Computed values

HSE06 on r2SCAN+rVV10 geometries predicts that AlN in the NaCl (B1) structure containing 16.7% beryllium and 16.7% titanium on the metal sites (fully relaxed Al₃₂Be₈Ti₈N₄₈ supercell, one special quasi-random structure) (remark: not checked against measurements) has a valence band top measured from that of the wurtzite phase, using anion alignment of 0.45 eV and a conduction-band offset relative to the wurtzite phase, aligned at the anions of -0.39 eV.

HSE06 on r2SCAN+rVV10 geometries predicts that ZnO in the NaCl (B1) structure containing 16.7% lithium and 16.7% indium on the metal sites (fully relaxed Zn₃₂Li₈In₈O₄₈ supercell, one special quasi-random structure) (remark: not checked against measurements) has a valence band top measured from that of the wurtzite phase, using anion alignment of -0.25 eV and a conduction-band offset relative to the wurtzite phase, aligned at the anions of 0.61 eV.